When the 24 Zn atoms in amorphous 1:3:2 indium-gallium-zinc oxide (defect-free, quenched sample 8) is calculated with r2SCAN (remark: not checked against measurements; a learned potential made the glass), the standard deviation over atoms of the initial-state Zn 1s shift is 0.35 eV, the lowest initial-state Zn 1s binding-energy shift (relative to their mean) is -0.51 eV and the highest initial-state Zn 1s binding-energy shift (relative to their mean) is 0.77 eV.
When the 60 Zn atoms in amorphous GaZnO_x (Ga/Zn = 1/5) (defect-free, quenched sample 3) is calculated with r2SCAN (remark: not checked against measurements; a learned potential made the glass), the standard deviation over atoms of the initial-state Zn 1s shift is 0.35 eV, the lowest initial-state Zn 1s binding-energy shift (relative to their mean) is -0.76 eV and the highest initial-state Zn 1s binding-energy shift (relative to their mean) is 1.10 eV.